When a complex of a calcium-on-hafnium substitution and an oxygen vacancy in monoclinic HfO₂ in P2₁/c, monoclinic (on the O site with 3 Hf neighbours at a mean 2.08 Å, net spin 0 μB at charge +2 and 1 μB at charge +1, in a metastable form at charge +2) is calculated with hybrid DFT (HSE06) (remark: may be a broken-symmetry spin state; one charge is never the lowest (negative U); the host also self-traps holes; such energies were too low in their lab check), the vertical optical transition energy for hole ionization at q = +2 is 1.53 eV.